Computed values

crystal  method  relative energy vs. the Pca21 polymorph [meV atom⁻¹]
rutile HfO2  r²SCAN  20.50